Computed values

TcBr₃ (technetium(III) bromide) (Pmmn, no. 59) was studied in r²SCAN+rVV10, where its mean on site force constant (Tc) equals 248 N/m and its mean on site force constant (Br) equals 96 N/m.

Cu₂IrO₅ (copper iridium oxide) (C2/c, no. 15) was studied in r²SCAN, where its mean on site force constant (Cu) equals 204 N/m, its mean on site force constant (Ir) equals 619 N/m and its mean on site force constant (O) equals 208 N/m.